DFT results

clean cubic TaN(100) in a distorted geometry, surface Ta atom (bonded to H and 5 N; 0.5 Å below the adsorbate-free surface's top heavy atom) beside reacted H2S (split into SH (on Ta) and H (on Ta)), areal coverage of 0.65 per square nanometer by PBEsol ΔSCF on r2SCAN+rVV10 geometries (remark: its lab check passed, but had no case like this; the thin slab distorts; the surface is metastable, as it has a lower form; the slab is probably too thin, so it may be 0.4 eV off; its calibration, in a metal, may not carry over; other products may be lower) -> BE(Ta 4f7/2) relative to the Fermi edge with single-line experimental calibration 23.60 eV